According to r²SCAN on HSE06 geometries, Ge_{N} in GaN (charge +2, spin 3/2, about C3v symmetry, nucleus: Ga with 3 N at 1.90 Å and 1 Ge at 2.39 Å, 2.39 Å from the atom with the most spin, mean of 3 alike) has a quadrupole coupling eQVzz/h of ⁶⁹Ga of 50.0 MHz and a net spin on the atom (in its Voronoi cell) of 0.127 electrons.